First-principles data

According to r²SCAN+U, MoSn₂NaF₈ [P1̄] has an energy above hull of 42 meV/atom, a density of 4.25 g/cm³ and a formation energy with spin-orbit coupling of -2.615 eV/atom.